Crystal & Case & Method & Remark & Result \\
\hline
hydrogen-covered Si$_{0.5}$Ge$_{0.5}$ (001) surface with 2×1 periodicity, apart from the reaction site, with in-plane lattice constrained to silicon (ε = −2.0%) & reaction Si2H6(g) → SiH3* + SiH3* (dissociative adsorption) at the two atoms of one dimer (bare Ge and bare Ge), A = 2.36 nm² per surface cell & transition-state theory on r2SCAN+rVV10 & this method missed its lab check on barriers; one random arrangement of the alloy & log10 of the rate constant of crossing the barrier in s⁻¹ (from the adsorbed state, 800 °C) 9.6; log10 of the rate constant of crossing the barrier in s⁻¹ (from the adsorbed state, 1000 °C) 9.9 \\
otherwise H-covered Si(001)-2×1 & reaction Cl* + H* → HCl(g) (recombinative desorption) with one atom from each of two neighbouring top atoms that aren't dimerised (SiH-Cl and GeH-H), 2.36 nm² cell & transition-state theory on ωB97M-V//r2SCAN+rVV10 with a CCSD(T) cluster correction & r2SCAN+rVV10 missed its lab check on barriers; a lower path may exist & log10 of the rate constant of crossing the barrier in s⁻¹ (400 °C) -3.5; log10 of the rate constant of crossing the barrier in s⁻¹ (600 °C) 0.3; log10 of the rate constant of crossing the barrier in s⁻¹ (800 °C) 2.7; log10 of the rate constant of crossing the barrier in s⁻¹ (1000 °C) 4.3 \\